CaMnSn (P4/nmm, #129)
functional: r²SCAN + SOC
orbital moment of Mn for c-axis magnetisation: 0.026 Bohr magnetons
Mn orbital magnetic moment (spin quantization axis along a): 0.020 Bohr magnetons